DFT results

According to DFT (r2SCAN), the (100) facet of tetragonal AgMgBa (I4/mmm, #139) (7.1 Å slab) has a density of states within about 0.2 eV of the Fermi level of 0.690 states/eV per atom.
At the DFT (r2SCAN) level, the (100) facet of tetragonal IrTi2Ge2 (P4/mnc, #128) (6.4 Å slab) shows a density of states within about 0.2 eV of the Fermi level of 0.587 states/eV per atom.
According to hybrid DFT (HSE06), a (110)-cut slab of IrMnTaTi (roughly 9 Å in thickness, outermost Ir sites occupied by Pd) has a density of states within about 0.2 eV of the Fermi level of 0.376 states/eV per atom.
According to r²SCAN+D3(BJ)-ATM, the (110) facet of tetragonal Al2Ca4N (I4_1/amd, #141) (6.8 Å slab) has a density of states within about 0.2 eV of the Fermi level of 0.547 states/eV per atom.
According to HISS, the (100) facet of monoclinic Ni3PtCr (C2/m, #12) (6.3 Å slab) (remark: doubtful) has a density of states within about 0.2 eV of the Fermi level of 0.556 states/eV per atom.
At the r²SCAN+SOC level, the (001) surface of Ta2Al (I41/amd) (6.5 Å film) shows a density of states within about 0.2 eV of the Fermi level of 0.700 states/eV per atom.
According to DFT (PBEsol), tetragonal Au4PdCa5 (P4/mmm, #123) (remark: doubtful) has a density of states within about 0.2 eV of the Fermi level of 0.588 states/eV per atom.
According to DFT (PBEsol), the (110) facet of orthorhombic Cr3CAs (Cmcm, #63) (5.6 Å slab) (remark: not the ground state) has a density of states within about 0.2 eV of the Fermi level of 0.765 states/eV per atom, a spin polarisation near the Fermi level of 43.61 % and a largest spin moment on one atom of 2.049 μB.